DFT results

When carborundum (P63mc) (4H phase, sheared along [11-2-3] on (11-22), remaining stresses zero) is calculated with r²SCAN, the interatomic distance of the most elongated Si-C neighbor pair at 0% applied shear strain is 1.885 angstrom, the interatomic distance of the most elongated Si-C neighbor pair at 1.4% applied shear strain is 1.891 angstrom, the interatomic distance of the most elongated Si-C neighbor pair at 3.5% applied shear strain is 1.901 angstrom, the interatomic distance of the most elongated Si-C neighbor pair at 7% applied shear strain is 1.920 angstrom, the interatomic distance of the most elongated Si-C neighbor pair at 10.5% applied shear strain is 1.942 angstrom and the interatomic distance of the most elongated Si-C neighbor pair at 14% applied shear strain is 1.967 angstrom.